{"formula": "AcAlO3", "sg": "Pm-3m", "xc": "hybrid DFT (HSE06)", "electron Fermi-surface complexity factor calculated with the HSE06 hybrid functional": 2, "smallest principal electron effective mass (HSE06) [m_e]": 0.43, "maximum eigenvalue of the electron effective mass tensor at the HSE06 level [m_e]": 0.43, "HSE06 minimum direct CB1–CB2 splitting near the CBM [eV]": 0.00, "assured n-type complexity factor calculated with the HSE06 hybrid functional": 2, "assured electron density-of-states effective mass (HSE06) [m_e]": 0.67}
{"formula": "pyrochlore Dy2O7Sn2", "xc": "hybrid DFT (HSE06)", "remark": "without spin-orbit coupling", "electron Fermi-surface complexity factor calculated with the HSE06 hybrid functional": 1, "smallest principal electron effective mass (HSE06) [m_e]": 0.35, "maximum eigenvalue of the electron effective mass tensor at the HSE06 level [m_e]": 0.35, "HSE06 minimum direct CB1–CB2 splitting near the CBM [eV]": 1.82, "assured n-type complexity factor calculated with the HSE06 hybrid functional": 1, "assured electron density-of-states effective mass (HSE06) [m_e]": 0.35}